Calculated properties

Pb(111) in contact with β-YF3-structured YF₃(111) by r2SCAN+rVV10 -> spacing 2.50 Å
hexagonal BeO(10-10) covered by hexagonal PbI₂(0001) [4H polytype] by r2SCAN+rVV10 with HSE06 band edges -> valence offset (film less substrate) 1.97 eV, conduction offset (film less substrate) -5.43 eV
film of cubic Cu(111) on tetragonal La₂O₂Te(101) by r2SCAN+rVV10 with HSE06 band edges (remark: this method failed a lab check: a barrier's change between two metals on one substrate) -> electron barrier 1.82 eV, hole barrier 0.798 eV
Pbcm TlF(100) on P-43m Cu3VS4(110) by r2SCAN+rVV10 with HSE06 band edges -> valence offset (film less substrate) -1.77 eV, conduction offset (film less substrate) -0.274 eV
La₀.₈Zr₀.₂O₁.₆ on top of 4H-SiC by dielectric-dependent PBE0 (remark: a learned potential made the glass) -> computed insulator gap 5.47 eV
cubic Pt(111) deposited on orthorhombic FeP₂(010), lattice match 3 by r2SCAN+rVV10 (remark: this method failed a lab check: work of separation) -> work of separation 3.72 J/m²
LaRh₆Sb₄ (P-6m2) by r2SCAN+rVV10 -> bulk modulus 170 GPa
hexagonal Ta₂AlC(0001) deposited on rhombohedral CaCN₂(11-20), lattice match 3 by r2SCAN+rVV10 -> shortest distance across 2.03 Å, interface dipole 2.67 eV
Fm-3m NaF(100) on I-42d CuGaS2(101) by r2SCAN+rVV10 -> work of separation 0.234 J/m², shortest distance across 2.16 Å, interface dipole -0.919 eV
W(110) [Im-3m] deposited on cubic Mo(110) by r2SCAN+rVV10 -> work of separation 7.23 J/m², shortest distance across 2.73 Å, contact potential 0.300 eV
I41/amd Sn(110) on Fd-3m La2Hf2O7(110), fit 2 by r2SCAN+rVV10 (remark: this method failed a lab check: work of separation) -> work of separation 0.687 J/m²
film of cubic Al(110) on tetragonal CuAlTe₂(110) by r2SCAN+rVV10 with HSE06 band edges (remark: this method failed a lab check: a barrier's change between two metals on one substrate) -> electron barrier 1.39 eV, hole barrier 0.723 eV
Cmcm SrSn(001) on F-43m CdS(110) by r2SCAN+rVV10 (remark: this method failed a lab check: work of separation) -> work of separation 1.06 J/m²
monoclinic Nb₂O₅(100) covered by HfO₂(011) [Pbca] by r2SCAN+rVV10 with HSE06 band edges -> valence offset (film less substrate) 0.440 eV, conduction offset (film less substrate) 2.34 eV
Fm-3m BaO(100) on P-4m2 InGaP2(001) [zincblende (100)], fit 2 by r2SCAN+rVV10 with HSE06 band edges -> valence offset (film less substrate) -1.86 eV, conduction offset (film less substrate) -0.412 eV
Gd5Si3 on Ge(111) by r2SCAN with HSE06 band edges (remark: 4f levels left out) -> electron barrier 0.500 eV, hole barrier 0.153 eV